* Cd3Se2Te (Imm2), (010) surface, 6.6 Å film: LDA conduction band minimum below the vacuum level 4.35 eV